Computed values

Compound; Symmetry; System; Functional; Remark; Result; experiment
Na4AsF; R-3m; -; PET-MAD-S 1.6 (machine-learned potential); -; softest optical mode frequency at q = 0 (negative if unstable) -134.6 cm⁻¹; -
Ni2PtPd; C2/m; -2% biaxial strain parallel to (001); GGA-PBEsol; -; "distance from platinum to the furthest atom in its first coordination sphere 2.690 Å; strain component in the direction normal to (001) 2.193 %"; -
CuAu-ordered Ga2AsSb; P-4m2; -; GGA-PBEsol; doubtful; atomic volume 25.6 Å3/atom; -
ZnSiO3; Cm; under uniaxial strain of -2% in the [001] direction; PBE+D3; -; electron effective mass 0.31 m_e; -
MnAu3B2C2; P-6m2; at the lattice parameters of MnRh3B2C2; LDA; -; calculated energy band gap 0.00 eV; -
γ-GaSe; -; -; PBE+D3(BJ); without LO-TO splitting; top zone-centre optical mode 309 cm⁻¹; highest zone-centre phonon = 307.4 cm⁻¹ (γ, single crystal, 298 K, A1 mode, Raman scattering)
Fe7Co; Im-3m; +1% biaxial strain parallel to (001); GGA-PBEsol; -; atomic volume 11.0 Å3/atom; -
HfZr3Se8; P-43m; -; GGA-PBEsol; -; atomic volume 23.2 Å3/atom; -